compound, symmetry, system, method, remark, result
Cd2ZnSe3, Imm2, Li on Cd's site, HSE06, further charges may be stable, (1+/0) CTL above the VBM 0.03 eV; (1+/0) CTL below the CBM 1.68 eV; (0/1−) CTL above the VBM 0.06 eV; (0/1−) CTL below the CBM 1.65 eV
h-BN, P63/mmc, interstitial H next to interstitial H, PBE0, H_i–H_i(+2) is lower with its parts further apart, (2+/0) CTL above the VBM 1.45 eV